Calculated properties

Task: estimate the DLPNO-CCSD(T)/CBS//B3LYP-D4 plus ωB97M-V/SMD solvation with no outer waters result for the aqueous equilibrium [WO3(OH)]⁻ + C3H6O3 ⇌ [WO2(C3H4O3)(OH)(H2O)]⁻ (ligand, in any protonation state: L-lactate) (remark: not checked against measurements, and ωB97M-V/SMD's mean absolute error on binding constants is 9.3 log units).
Answer: decadic logarithm of K_eq at 25 °C 4.6

Q: What does PBE0-D3(BJ)/SMD//B3LYP-D4 with no outer waters give for the addition of neutral C₃H₄O₄ to [ReO₃(OH)(H₂O)] yielding [ReO₃(C₃H₃O₄)(H₂O)₂] in aqueous medium (ligand, in any protonation state: malonate) (remark: not checked against measurements, and ωB97M-V/SMD's mean absolute error on binding constants is 9.3 log units)?
A: The decadic logarithm of K_eq at 25 °C is -3.5.

Task: estimate the PBE0-D3(BJ)/SMD//B3LYP-D4 with no outer waters result for the formation of [Sb(C₆H₄O₇)(H₂O)₂]⁻ and 2 H₂O from [Sb(OH)₄]⁻ and C₆H₈O₇ in water (ligand, in any protonation state: citrate) (remark: not checked against measurements, and ωB97M-V/SMD's mean absolute error on binding constants is 9.3 log units).
Answer: decadic logarithm of K_eq at 25 °C 15.4

Task: estimate the r2SCAN-D4/SMD//B3LYP-D4 with no outer waters result for the complexation of aqueous [Sb(C₂H₄NO₂)(OH)₂(H₂O)] by C₂H₅NO₂ to form [Sb(C₂H₄NO₂)₂(OH)(H₂O)] with loss of H₂O (ligand, in any protonation state: glycinate) (remark: not checked against measurements, and ωB97M-V/SMD's mean absolute error on binding constants is 9.3 log units).
Answer: decadic logarithm of K_eq at 25 °C -1.0

Task: estimate the LC-ωPBE-D3(BJ)/SMD//B3LYP-D4 with no outer waters result for the reaction of [Zr(OH)₄(H₂O)₂] with C₅H₉NO₂ in water to give [Zr(C₅H₈NO₂)(OH)₃(H₂O)] and 2 H₂O (ligand, in any protonation state: L-prolinate) (remark: not checked against measurements, and ωB97M-V/SMD's mean absolute error on binding constants is 9.3 log units).
Answer: decadic logarithm of K_eq at 25 °C 5.9

Task: estimate the ωB97M-V/SMD//B3LYP-D4 with no outer waters result for [TiO(H₃PO₄)(H₂O)₄]^2+ + H₃PO₄ <=> [Ti(H₂PO₄)(H₃PO₄)(OH)(H₂O)₃]^2+ + H₂O (aqueous) (ligand, in any protonation state: phosphate) (remark: not checked against measurements, and ωB97M-V/SMD's mean absolute error on binding constants is 9.3 log units).
Answer: decadic logarithm of K_eq at 25 °C 4.1 and standard Gibbs free energy change for the reaction at 25 °C -23.6 kJ mol⁻¹

Q: What does ωB97M-V/SMD//B3LYP-D4 with 12 explicit outer waters give for the complexation of aqueous [NbO(C₂H₄NO₂)(OH)₂(H₂O)] by C₂H₅NO₂ to form [NbO(C₂H₄NO₂)(C₂H₅NO₂)(OH)₂] with loss of H₂O (ligand, in any protonation state: glycinate) (remark: not checked against measurements, and ωB97M-V/SMD's mean absolute error on binding constants is 2.5 log units)?
A: The decadic logarithm of K_eq at 25 °C is 2.3 and the standard Gibbs free energy change for the reaction at 25 °C is -13.4 kJ mol⁻¹.

Q: What does ωB97M-V/SMD//B3LYP-D4 with 12 explicit outer waters give for the formation of [TaO(C₇H₄O₃)(OH)₂(H₂O)]⁻ and 2 H₂O from [TaO(OH)₄(H₂O)]⁻ and C₇H₆O₃ in water (ligand, in any protonation state: salicylate) (remark: not checked against measurements, and ωB97M-V/SMD's mean absolute error on binding constants is 2.5 log units)?
A: The decadic logarithm of K_eq at 25 °C is 9.9 and the standard Gibbs free energy change for the reaction at 25 °C is -56.5 kJ mol⁻¹.

Task: estimate the LC-ωPBE-D3(BJ)/SMD//B3LYP-D4 with no outer waters result for the reaction of [Zr(OH)₄(H₂O)₂] with C₅H₉NO₄ in water to give [Zr(C₅H₈NO₄)(OH)₃(H₂O)] and 2 H₂O (ligand, in any protonation state: L-glutamate) (remark: not checked against measurements, and ωB97M-V/SMD's mean absolute error on binding constants is 9.3 log units).
Answer: decadic logarithm of K_eq at 25 °C 9.7

Task: estimate the LC-ωPBE-D3(BJ)/SMD//B3LYP-D4 with no outer waters result for the complexation of aqueous [Hf(OH)₄(H₂O)₂] by C₆H₆O to form [Hf(C₆H₅O)(OH)₃(H₂O)₂] with loss of H₂O (ligand, in any protonation state: phenolate) (remark: not checked against measurements, and ωB97M-V/SMD's mean absolute error on binding constants is 9.3 log units).
Answer: decadic logarithm of K_eq at 25 °C 1.4

Q: What does r2SCAN-D4/SMD//B3LYP-D4 with 12 explicit outer waters give for the reaction of [Zr(OH)₄(H₂O)₂] with C₉H₇NO in water to give [Zr(C₉H₆NO)(OH)₃(H₂O)] and 2 H₂O (ligand, in any protonation state: 8-hydroxyquinolinate) (remark: not checked against measurements, and ωB97M-V/SMD's mean absolute error on binding constants is 2.5 log units)?
A: The decadic logarithm of K_eq at 25 °C is 9.0.

Task: estimate the DLPNO-CCSD(T)/CBS//B3LYP-D4 plus ωB97M-V/SMD solvation with no outer waters result for the aqueous equilibrium [Ge(OH)5]⁻ + C2H6O2 ⇌ [Ge(C2H4O2)(OH)3]⁻ + 2 H2O (ligand, in any protonation state: ethylene glycol) (remark: not checked against measurements, and ωB97M-V/SMD's mean absolute error on binding constants is 9.3 log units).
Answer: decadic logarithm of K_eq at 25 °C 3.7

Q: What does PBE0-D3(BJ)/SMD//B3LYP-D4 with 12 explicit outer waters give for the addition of neutral C₇H₆O₃ to [Ge(OH)₄] yielding [Ge(C₇H₅O₃)(OH)₃(H₂O)] in aqueous medium (ligand, in any protonation state: salicylate) (remark: not checked against measurements, and ωB97M-V/SMD's mean absolute error on binding constants is 2.5 log units)?
A: The decadic logarithm of K_eq at 25 °C is -3.7.

Task: estimate the r2SCAN-D4/SMD//B3LYP-D4 with no outer waters result for the aqueous equilibrium [Ta(C2O4)(OH)4]⁻ + C2H2O4 ⇌ [Ta(C2O4)2(OH)2(H2O)]⁻ + H2O (ligand, in any protonation state: oxalate) (remark: not checked against measurements, and ωB97M-V/SMD's mean absolute error on binding constants is 9.3 log units).
Answer: decadic logarithm of K_eq at 25 °C 6.0

Q: What does r2SCAN-D4/SMD//B3LYP-D4 with no outer waters give for the reaction of [Hf(OH)₄(H₂O)₂] with C₅H₂F₆O₂ in water to give [Hf(C₅HF₆O₂)(OH)₃(H₂O)] and 2 H₂O (ligand, in any protonation state: hexafluoroacetylacetonate) (remark: not checked against measurements, and ωB97M-V/SMD's mean absolute error on binding constants is 9.3 log units)?
A: The decadic logarithm of K_eq at 25 °C is 10.4.

Task: estimate the PBE0-D3(BJ)/SMD//B3LYP-D4 with no outer waters result for the formation of [Ge(C₃H₄O₃)(OH)₃]⁻ and 2 H₂O from [Ge(OH)₅]⁻ and C₃H₆O₃ in water (ligand, in any protonation state: L-lactate) (remark: not checked against measurements, and ωB97M-V/SMD's mean absolute error on binding constants is 9.3 log units).
Answer: decadic logarithm of K_eq at 25 °C 11.8

Q: What does ωB97M-V/SMD//B3LYP-D4 with no outer waters give for the displacement of 2 H₂O from [Zr(OH)₂(H₂O)₆]²⁺(aq) by C₂H₄O₃(aq) to form [Zr(C₂H₃O₃)(OH)(H₂O)₅]²⁺(aq) (ligand, in any protonation state: glycolate) (remark: not checked against measurements, and ωB97M-V/SMD's mean absolute error on binding constants is 9.3 log units)?
A: The decadic logarithm of K_eq at 25 °C is 5.1 and the standard Gibbs free energy change for the reaction at 25 °C is -29.0 kJ mol⁻¹.